Q: What does LAK on r2SCAN geometries give for an O vacancy (charge +1; the missing O was bonded to 1 In and 2 Ga; nearest metals Ga at 1.9 Å, In at 2.2 Å, Ga at 2.4 Å, Ga at 3.4 Å and Ga at 3.7 Å) in amorphous In-Ga oxide (In:Ga = 1:5) (remark: not checked against measurements; a learned potential made the glass; this form is never the stable one in HSE06)?
A: The standard deviation of the whole ESR pattern from In, Ga and H hyperfine splittings is 107.1 mT, the standard deviation of the whole ESR pattern from In, Ga and H hyperfine splittings (without the nucleus that adds most) is 70.6 mT and the participation ratio of the spin (as a share of a cell of about 180 atoms) is 0.037.

Q: What does r2SCAN-D4/SMD//B3LYP-D4 give for the aqueous reaction of H₃PO₄ with Si(NH₂)₂F–NHSiH₃ (a molecular model of silicon nitride) to cleave the Si–N linkage (2 added explicit waters, c(etchant) = 1 mol/L, along the associative path) (remark: this method missed its lab check; in ωB97M-V/SMD it lies below a neighboring minimum, so is no barrier from that side)?
A: The Gibbs energy of the fourth transition state relative to the separated reactants (H transfer, 25 °C) is -74.8 kJ/mol and the Gibbs energy of the fifth transition state relative to the separated reactants (H transfer, 25 °C) is -77.1 kJ/mol.

Task: estimate the rev-vdW-DF2 result for adsorbed AlH(CH₃)F on Al/Rh-terminated RhAl(110).
Answer: Al-F bond length within the adsorbate 1.83 Å and Al-H bond length within the adsorbate 2.01 Å

Task: estimate the B2GP-PLYP-D3(BJ)//ωB97X-D3(BJ) result for the gas-phase dissociative ionization e⁻ + BeCl → Be + Cl⁺ + 2 e⁻ (remark: not checked against measurements).
Answer: thermochemical threshold energy at 0 K 16.88 eV

Task: estimate the RPBE result for a single Ir adatom on bare tetragonal W2N(001), of the β-Mo2N type (remark: the same calculation in r2SCAN+rVV10 missed its lab check on metal adatoms; the adatom is metastable, as it's lower once it enters or rearranges the surface; the surface is metastable, as it has a lower form).
Answer: adsorption energy from the free atom (negative if bound) -6.211 eV

Task: estimate the ωB97M-V//PBE0-D3(BJ) result for the gas-phase reaction [Y(NHtBu)3]2 → 2 Y(NHtBu)3 (remark: not checked against measurements).
Answer: dissociation enthalpy at 298 K 259.9 kJ/mol, Gibbs energy of reaction at 298 K and 1 bar 201 kJ/mol, Gibbs energy of reaction at 500 K and 1 bar 158 kJ/mol and Gibbs energy of reaction at 700 K and 1 bar 116 kJ/mol

Q: What does PBE0-D3(BJ)//ωB97X-D3(BJ) give for the gas-phase dissociation AlF3(OMe2) → AlF3 + Me2O (remark: not checked against measurements)?
A: The bond dissociation energy at 0 K is 1.47 eV.

Q: What does r2SCAN+rVV10 give for tBuCOOH adsorbed on amorphous SiO2 with 4.1 F per nm² (associative (non-dissociative) adsorption at 0.69 nm⁻²) (remark: one small patch, and a learned potential made the glass; the surface is metastable, as it has a lower form)?
A: The net Bader charge on the adsorbate is 0.02 e and the vacuum level shift on adsorption is -0.27 eV.